Relaxed structures from a DFT study of C on Al's site next to Cl on O's site in Al2O3 (R-3c)

They can include metastable forms, forms that only their symmetry keeps from distorting, and reference structures, such as a clean host or a free molecule. Many lattices were held, and may come from another functional. Learned potentials proposed many of the starting structures, and made any amorphous part.

A supercell with the defect (31 Al, 1 C, 1 Cl and 47 O atoms, charge +1, net moment 1 μB), relaxed in r2SCAN:
80
Lattice="4.7596 8.2438 0 9.5191 0 0 4.7596 -2.7479 -8.6642" pbc="T T T"
Al 14.326 -0.101 -8.501
Al 9.519 -0.003 -8.42
Al 11.886 4.126 -8.43
Al 16.658 4.118 -8.406
O 10.444 -1.367 -7.586
O 12.644 -0.094 -7.61
O 10.244 1.488 -7.579
O 14.996 1.487 -7.6
O 8.056 2.732 -7.563
O 12.83 2.734 -7.64
O 10.237 4.004 -7.569
O 15.016 4.004 -7.573
O 12.638 5.586 -7.572
O 5.711 -1.408 -7.534
O 7.919 -0.141 -7.526
O 17.356 5.577 -7.52
Al 7.145 1.344 -6.764
Al 11.911 1.371 -6.813
Al 9.509 5.484 -6.747
Al 14.291 5.498 -6.747
Al 7.13 -1.397 -6.256
Al 11.915 -1.36 -6.281
Al 14.337 2.742 -6.281
Al 9.526 2.75 -6.241
O 13.429 1.375 -5.455
O 4.045 -1.459 -5.431
O 8.768 -1.528 -5.405
O 6.438 0.114 -5.418
O 11.199 0.124 -5.441
O 8.612 1.368 -5.389
O 6.46 2.647 -5.369
O 11.223 2.664 -5.45
O 8.787 4.245 -5.399
O 13.596 4.22 -5.436
O 10.966 5.469 -5.367
O 15.715 5.535 -5.42
Al 9.518 -0.078 -4.63
Al 4.817 0.002 -4.581
Al 11.983 4.129 -4.646
Al 7.124 4.203 -4.611
Al 12.096 1.391 -4.225
Al 7.175 1.346 -4.106
Al 14.256 5.5 -4.076
Al 9.451 5.586 -4.131
O 3.341 0.033 -3.271
O 5.529 1.292 -3.252
O 12.622 2.903 -3.28
O 5.664 4.122 -3.257
O 12.552 5.34 -3.256
O 7.791 5.479 -3.287
O 10.243 7.003 -3.259
O 8.044 -0.01 -3.224
Cl 10.259 1.493 -3.164
O 14.968 6.997 -3.242
O 7.989 3.071 -3.147
O 10.123 4.199 -3.084
C 9.155 3.48 -2.462
Al 4.741 2.74 -2.397
Al 11.868 6.846 -2.398
Al 7.115 6.942 -2.417
Al 4.769 0.002 -1.922
Al 6.975 4.204 -1.924
Al 9.424 -0.032 -1.773
Al 11.876 4.066 -1.848
O 8.742 4.053 -1.232
O 1.643 -0.12 -1.063
O 6.397 -0.13 -1.068
O 4.04 1.483 -1.092
O 6.21 2.763 -1.09
O 4.039 4.003 -1.08
O 6.364 5.642 -1.07
O 11.149 5.596 -1.085
O 13.314 6.811 -1.058
O 8.589 6.877 -1.098
O 8.753 1.373 -0.914
O 11.073 2.776 -0.916
Al 2.407 1.366 -0.215
Al 7.121 1.37 -0.23
Al 4.735 5.479 -0.205
Al 9.533 5.537 -0.229

A supercell with the defect (31 Al, 1 C, 1 Cl and 47 O atoms, charge +1, net moment 1 μB), relaxed in HSE06:
80
Lattice="4.7596 8.2438 0 9.5191 0 0 4.7596 -2.7479 -8.6642" pbc="T T T"
Al 14.327 -0.105 -8.5
Al 9.52 -0.003 -8.42
Al 11.887 4.126 -8.43
Al 16.659 4.118 -8.404
O 10.445 -1.367 -7.586
O 12.645 -0.094 -7.61
O 10.244 1.489 -7.579
O 14.995 1.487 -7.6
O 8.057 2.731 -7.563
O 12.831 2.733 -7.641
O 10.237 4.004 -7.569
O 15.017 4.004 -7.572
O 12.639 5.586 -7.573
O 5.712 -1.41 -7.533
O 7.92 -0.141 -7.526
O 17.356 5.577 -7.519
Al 7.146 1.343 -6.767
Al 11.911 1.371 -6.815
Al 9.509 5.483 -6.749
Al 14.292 5.498 -6.748
Al 7.13 -1.398 -6.256
Al 11.916 -1.359 -6.28
Al 14.338 2.741 -6.28
Al 9.526 2.75 -6.239
O 13.429 1.376 -5.454
O 11.224 2.664 -5.45
O 4.047 -1.46 -5.431
O 8.768 -1.529 -5.404
O 6.438 0.114 -5.419
O 11.2 0.124 -5.441
O 8.613 1.367 -5.389
O 6.462 2.647 -5.368
O 8.787 4.246 -5.4
O 13.597 4.22 -5.437
O 10.967 5.468 -5.367
O 15.714 5.535 -5.421
Al 9.519 -0.079 -4.631
Al 4.818 0.002 -4.582
Al 11.984 4.129 -4.648
Al 7.125 4.205 -4.613
Al 12.097 1.391 -4.225
Al 7.175 1.343 -4.108
Al 14.257 5.5 -4.075
Al 9.451 5.586 -4.13
O 3.343 0.034 -3.271
O 5.53 1.292 -3.252
O 12.621 2.904 -3.279
O 5.664 4.122 -3.257
O 12.553 5.34 -3.256
O 7.789 5.483 -3.289
O 10.244 7.004 -3.259
O 8.044 -0.009 -3.224
Cl 10.256 1.496 -3.163
O 14.967 6.999 -3.242
O 7.996 3.079 -3.144
O 10.116 4.199 -3.081
C 9.148 3.49 -2.462
Al 4.741 2.739 -2.399
Al 11.868 6.846 -2.4
Al 7.114 6.945 -2.419
Al 4.77 0.002 -1.921
Al 6.971 4.206 -1.924
Al 9.423 -0.032 -1.77
Al 11.875 4.064 -1.846
O 8.742 4.052 -1.24
O 1.644 -0.12 -1.064
O 6.398 -0.131 -1.068
O 4.041 1.483 -1.093
O 6.209 2.764 -1.09
O 4.039 4.002 -1.079
O 6.363 5.643 -1.069
O 11.15 5.596 -1.085
O 13.314 6.811 -1.057
O 8.589 6.877 -1.098
O 8.753 1.372 -0.91
O 11.073 2.775 -0.914
Al 2.409 1.366 -0.217
Al 7.122 1.37 -0.231
Al 4.735 5.479 -0.205
Al 9.534 5.538 -0.229

A supercell with the defect (31 Al, 1 C, 1 Cl and 47 O atoms, charge +1, net moment 1 μB), relaxed in PBEsol:
80
Lattice="4.7596 8.2438 0 9.5191 0 0 4.7596 -2.7479 -8.6642" pbc="T T T"
Al 14.323 -0.097 -8.503
Al 9.519 -0.003 -8.419
Al 11.887 4.127 -8.426
Al 16.657 4.116 -8.404
O 10.444 -1.366 -7.584
O 12.644 -0.095 -7.61
O 10.242 1.49 -7.579
O 14.992 1.486 -7.602
O 8.056 2.732 -7.562
O 12.831 2.733 -7.64
O 10.236 4.003 -7.57
O 15.015 4.004 -7.571
O 12.636 5.587 -7.57
O 5.711 -1.405 -7.535
O 7.919 -0.142 -7.525
O 17.353 5.578 -7.52
Al 7.143 1.343 -6.765
Al 11.91 1.372 -6.813
Al 9.507 5.486 -6.751
Al 14.289 5.5 -6.747
Al 7.129 -1.396 -6.253
Al 11.914 -1.358 -6.279
Al 14.334 2.743 -6.278
Al 9.524 2.75 -6.24
O 13.426 1.373 -5.457
O 11.222 2.661 -5.451
O 4.045 -1.459 -5.432
O 8.767 -1.53 -5.401
O 6.441 0.117 -5.417
O 11.197 0.127 -5.438
O 8.613 1.37 -5.388
O 6.46 2.645 -5.37
O 8.788 4.245 -5.398
O 13.595 4.221 -5.434
O 10.963 5.47 -5.367
O 15.712 5.539 -5.417
Al 9.517 -0.074 -4.627
Al 4.819 0.004 -4.583
Al 11.976 4.127 -4.644
Al 7.122 4.203 -4.615
Al 12.09 1.388 -4.222
Al 7.181 1.354 -4.098
Al 14.254 5.499 -4.072
Al 9.452 5.584 -4.129
O 3.342 0.031 -3.269
O 5.529 1.29 -3.251
O 12.618 2.903 -3.28
O 5.667 4.118 -3.26
O 12.55 5.338 -3.254
O 7.792 5.472 -3.283
O 10.243 7.003 -3.258
O 8.049 -0.01 -3.225
Cl 10.251 1.509 -3.154
O 14.966 7.002 -3.236
O 7.998 3.063 -3.148
O 10.131 4.191 -3.085
C 9.163 3.466 -2.464
Al 4.739 2.739 -2.4
Al 11.869 6.847 -2.4
Al 7.115 6.942 -2.416
Al 4.769 0.002 -1.92
Al 11.874 4.066 -1.852
Al 6.978 4.204 -1.923
Al 9.427 -0.034 -1.774
O 8.749 4.041 -1.235
O 1.644 -0.118 -1.063
O 6.399 -0.132 -1.068
O 4.041 1.483 -1.091
O 6.21 2.762 -1.091
O 4.04 4.002 -1.082
O 6.365 5.646 -1.07
O 11.149 5.597 -1.087
O 13.312 6.808 -1.059
O 8.587 6.875 -1.097
O 8.755 1.377 -0.919
O 11.069 2.777 -0.921
Al 2.406 1.367 -0.217
Al 7.121 1.369 -0.232
Al 4.735 5.478 -0.207
Al 9.533 5.534 -0.232

A supercell with the defect (31 Al, 1 C, 1 Cl and 47 O atoms, charge +1, net moment 1 μB), relaxed in RPBE:
80
Lattice="4.7596 8.2438 0 9.5191 0 0 4.7596 -2.7479 -8.6642" pbc="T T T"
Al 14.323 -0.097 -8.505
Al 9.519 -0.002 -8.42
Al 11.887 4.126 -8.426
Al 16.658 4.116 -8.405
O 10.44 -1.366 -7.585
O 12.647 -0.091 -7.611
O 10.244 1.486 -7.578
O 14.994 1.482 -7.602
O 8.052 2.732 -7.562
O 12.827 2.733 -7.639
O 10.238 4.007 -7.57
O 15.017 4.008 -7.571
O 12.638 5.584 -7.57
O 5.706 -1.404 -7.535
O 7.921 -0.138 -7.525
O 17.356 5.575 -7.521
Al 7.142 1.343 -6.765
Al 11.91 1.372 -6.813
Al 9.507 5.486 -6.751
Al 14.289 5.5 -6.747
Al 7.128 -1.396 -6.253
Al 11.914 -1.357 -6.28
Al 14.334 2.743 -6.278
Al 9.524 2.75 -6.239
O 13.43 1.373 -5.456
O 4.042 -1.454 -5.432
O 8.764 -1.526 -5.401
O 6.44 0.114 -5.417
O 11.195 0.123 -5.437
O 8.617 1.371 -5.386
O 6.458 2.649 -5.371
O 11.218 2.665 -5.449
O 8.785 4.242 -5.398
O 13.592 4.217 -5.434
O 10.966 5.47 -5.367
O 15.715 5.54 -5.418
Al 9.518 -0.074 -4.626
Al 4.82 0.005 -4.582
Al 11.974 4.127 -4.642
Al 7.12 4.203 -4.617
Al 12.09 1.387 -4.222
Al 7.183 1.357 -4.096
Al 14.253 5.5 -4.072
Al 9.451 5.584 -4.131
O 3.338 0.031 -3.268
O 5.532 1.295 -3.251
O 12.62 2.9 -3.278
O 5.662 4.118 -3.261
O 12.553 5.342 -3.254
O 7.792 5.475 -3.285
O 10.245 6.999 -3.258
O 8.045 -0.008 -3.223
Cl 10.257 1.502 -3.156
O 7.993 3.052 -3.15
O 14.968 6.998 -3.236
O 10.135 4.19 -3.09
C 9.164 3.462 -2.464
Al 4.739 2.739 -2.4
Al 11.869 6.848 -2.4
Al 7.115 6.942 -2.416
Al 4.769 0.001 -1.92
Al 11.875 4.066 -1.852
Al 6.978 4.203 -1.925
Al 9.427 -0.033 -1.774
O 8.745 4.045 -1.231
O 1.643 -0.115 -1.063
O 6.396 -0.129 -1.068
O 4.038 1.48 -1.092
O 6.215 2.762 -1.091
O 4.039 4.005 -1.082
O 6.364 5.642 -1.07
O 11.148 5.593 -1.087
O 13.316 6.808 -1.06
O 8.591 6.874 -1.097
O 8.753 1.377 -0.923
O 11.071 2.776 -0.923
Al 2.406 1.367 -0.217
Al 7.122 1.37 -0.233
Al 4.735 5.478 -0.206
Al 9.533 5.534 -0.23
